First-principles data

Within PBEsol, Sb incorporated on the B sublattice in cubic BP (electrically neutral) (remark: rough, as its electronic state depends on the k-points) is found to have an on-site force constant of Sb along the softest direction of 18.6 eV/Å², an intermediate principal on-site spring constant k_mid of antimony of 19.5 eV/Å² and a Sb self-force constant along the stiffest principal axis of 19.5 eV/Å².
Within PBEsol, Sb incorporated on the C sublattice in 4H-SiC (4H polytype, C(h) site, neutral charge state, 1 unpaired electron) (remark: from a small supercell, whose images affect the defect strongly; sensitive to a small gap between the defect's levels) is found to have an on-site force constant of Sb along the softest direction of 25.0 eV/Å², an intermediate principal on-site spring constant k_mid of antimony of 25.5 eV/Å² and a Sb self-force constant along the stiffest principal axis of 25.9 eV/Å².
Sb incorporated on the Ga sublattice in gallium arsenide (GaAs) (electrically neutral) was studied in r2SCAN (remark: rough, as its electronic state depends on the k-points), where its on-site force constant of Sb along the softest direction equals 8.2 eV/Å², its intermediate principal on-site spring constant k_mid of antimony equals 8.4 eV/Å² and its Sb self-force constant along the stiffest principal axis equals 8.4 eV/Å².